DFT results

At the r2SCAN level, monoclinic Bi1 Pd1 Y4 in No. 11 shows a net spin moment (with spin-orbit coupling) of 0.44 μB per formula unit.
At the r2SCAN level, trigonal Hf1 In1 N1 Ti1 in No. 164 shows a field gradient Vzz (Hf) of 9.50 ×10²¹ V/m², a field gradient's asymmetry (Hf) of 0.00, a quadrupole coupling size (Hf) of 774 MHz, a highest NQR line (Hf) of 166 MHz, a field gradient Vzz (Ti) of 1.77 ×10²¹ V/m² and a field gradient's asymmetry (Ti) of 0.00.
According to r2SCAN, tetragonal B2 Fe1 Nb2 Ru5 in No. 127 has a states at the Fermi level per eV per atom of its element (Nb 4d) of 0.58, a states at the Fermi level per eV per atom of its element (Fe 3d) of 0.33, a states at the Fermi level per eV per atom of its element (Ru 4d) of 0.44 and a states at the Fermi level per eV per atom of its element (B 2p) of 0.088.
At the r2SCAN level, YRhPdAu in Pmmm shows a reflectance (450 nm) of 55 %, a reflectance (550 nm) of 52 %, a reflectance (633 nm) of 51 % and a reflectance (650 nm) of 50 %.
At the r²SCAN+rVV10 level, Y8SiTe4Se3 in R-3m shows a mean interband ε2 from 800 to 2500 nm of 16.
According to r2SCAN, orthorhombic Ga2 Ir1 Pd2 in No. 65 has a nearest neighbours (Pd–Ga) of 2.55 Å and a nearest neighbours (Ir–Ga) of 2.63 Å.
According to r2SCAN, Chevrel-phase YMo$_6$Se$_8$ has a colour CIELAB (L*) of 72, a colour CIELAB (a*) of 0.00, a colour CIELAB (b*) of 1 and a colour CIELAB (C*) of 1.
According to r²SCAN+rVV10, tetragonal As1 K1 Pd1 S4 in No. 140 has a nearest neighbours (As–S) of 2.18 Å, a nearest neighbours (Pd–S) of 2.34 Å and a nearest neighbours (K–S) of 3.29 Å.